Calculated properties

HNaSe (space group C2) by HSEsol → computed smallest direct gap 3.611 eV
Se2Si (space group I-42d), (001) biaxial strain, ε = +2.4% by hybrid DFT (HSE06) → computed band gap 3.48 eV [expt.: unstrained Se2Si (phase not stated): band gap = 2.4 eV]
LaPtGe2Si (space group I4mm), on the lattice of LaNiGe2Si by DFT (r2SCAN) → average nearest-neighbour interatomic distance 2.546 Å, average distance from the Pt site to its 5 nearest neighbors 2.439 Å
CaIn2O4 (space group Fd-3m), (001) biaxial strain, ε = -1.2% by SevenNet-0 (machine-learned potential) → total energy per atom referenced to zero strain 1.447 meV/atom, average of the two in-plane principal stresses (tension taken as positive) -1.328 GPa